1. (11-20) hR6-CaSi2 surface, thickness t = 3.8 Å: PBEsol mean NN distance 2.500 Å, slab thickness d between the centres of the outermost atoms 2.114 Å, minimum distance between any two atoms 2.275 Å
2. (11-20) CdPb4STe4 surface in R3m, thickness t = 4.4 Å: r2SCAN mean NN distance 2.887 Å, slab thickness d between the centres of the outermost atoms 2.676 Å, minimum distance between any two atoms 2.677 Å
3. (10-10) C14 HfOs2 surface, thickness t = 4.5 Å: PBE mean NN distance 2.636 Å, slab thickness d between the centres of the outermost atoms 3.088 Å, minimum distance between any two atoms 2.432 Å
4. (110) IrRu surface in P4/mmm, thickness t = 9.5 Å: PBEsol mean NN distance 2.619 Å, slab thickness d between the centres of the outermost atoms 7.472 Å, minimum distance between any two atoms 2.594 Å
5. (001) CoFe2Pt surface in Cmcm, thickness t = 6.1 Å: PBEsol mean NN distance 2.449 Å, slab thickness d between the centres of the outermost atoms 4.252 Å, minimum distance between any two atoms 2.329 Å
6. (0001) Ga2Se3 surface in R-3c, thickness t = 8.8 Å: PBEsol mean NN distance 2.555 Å, slab thickness d between the centres of the outermost atoms 5.993 Å, minimum distance between any two atoms 2.499 Å
7. (010) LuN3Sc2 surface in Immm, thickness t = 6.9 Å: PBE mean NN distance 2.244 Å, slab thickness d between the centres of the outermost atoms 4.549 Å, minimum distance between any two atoms 2.222 Å
8. (110) B4IrMn surface in Pmm2, thickness t = 7.3 Å: PBE (remark: doubtful) mean NN distance 1.847 Å, slab thickness d between the centres of the outermost atoms 5.544 Å, minimum distance between any two atoms 1.676 Å
9. (10-10) NW surface in P63mc, thickness t = 7.5 Å: PBEsol mean NN distance 1.972 Å, slab thickness d between the centres of the outermost atoms 5.918 Å, minimum distance between any two atoms 1.917 Å
10. (110) ordered Ge0.5Si0.5O2 surface in C2221, thickness t = 15.2 Å: PBE mean NN distance 1.653 Å, slab thickness d between the centres of the outermost atoms 14.06 Å, minimum distance between any two atoms 1.611 Å
11. In5N2P3 in R3m, (11-20) surface, 5.8 Å film: r2SCAN mean NN distance 2.278 Å, slab thickness d between the centres of the outermost atoms 4.720 Å, minimum distance between any two atoms 2.070 Å
12. (11-20) wurtzite BN surface, thickness t = 3.8 Å: PBE mean NN distance 1.461 Å, slab thickness d between the centres of the outermost atoms 2.534 Å, minimum distance between any two atoms 1.417 Å
13. GeSb2Se2Te2 in R3m, sheet, 2 layers: rev-vdW-DF2 mean NN distance 2.888 Å, vertical distance between the top and bottom atoms 23.50 Å, average interlayer spacing 13.03 Å
14. (11-20) Al3CuNi surface in P3m1, thickness t = 8.1 Å: PBEsol mean NN distance 2.406 Å, slab thickness d between the centres of the outermost atoms 6.264 Å, minimum distance between any two atoms 2.336 Å
15. (010) baddeleyite-type O2Ti surface, thickness t = 4.9 Å: PBEsol mean NN distance 1.807 Å, slab thickness d between the centres of the outermost atoms 4.383 Å, minimum distance between any two atoms 1.779 Å
16. Ga in Cmce, (010) surface, 11.5 Å film: PBEsol mean NN distance 2.598 Å, slab thickness d between the centres of the outermost atoms 9.514 Å, minimum distance between any two atoms 2.548 Å
17. TlPbI3 in Cmcm, (110) surface, 17.5 Å film: r2SCAN mean NN distance 3.191 Å, slab thickness d between the centres of the outermost atoms 16.43 Å, minimum distance between any two atoms 3.040 Å
18. (0001) CoNi2 surface in P-3m1, thickness t = 12.0 Å: PBEsol mean NN distance 2.426 Å, slab thickness d between the centres of the outermost atoms 9.940 Å, minimum distance between any two atoms 2.417 Å
19. (001) rocksalt CdO surface, thickness t = 7.0 Å: PBEsol mean NN distance 2.345 Å, slab thickness d between the centres of the outermost atoms 4.713 Å, minimum distance between any two atoms 2.337 Å
20. (010) BaIP surface in Cc, thickness t = 7.6 Å: PBE (remark: doubtful: the cells may differ in a second way, such as a distortion that only some of them made, so their differences needn't come from the stated change) mean NN distance 2.830 Å, slab thickness d between the centres of the outermost atoms 7.865 Å, minimum distance between any two atoms 2.066 Å
21. (010) O4PSb surface in P21/m, thickness t = 18.2 Å: PBEsol mean NN distance 1.649 Å, slab thickness d between the centres of the outermost atoms 16.78 Å, minimum distance between any two atoms 1.528 Å
22. (11-20) ordered In0.5Ga0.5N surface in R-3m, thickness t = 4.7 Å: PBEsol mean NN distance 2.131 Å, slab thickness d between the centres of the outermost atoms 3.366 Å, minimum distance between any two atoms 2.078 Å
23. (010) AlO4Ta surface in Pbcn, thickness t = 17.1 Å: PBE mean NN distance 1.864 Å, slab thickness d between the centres of the outermost atoms 15.83 Å, minimum distance between any two atoms 1.780 Å
24. (100) GaIn2N3 surface in Cmc21, thickness t = 15.6 Å: PBE mean NN distance 2.032 Å, slab thickness d between the centres of the outermost atoms 13.74 Å, minimum distance between any two atoms 1.956 Å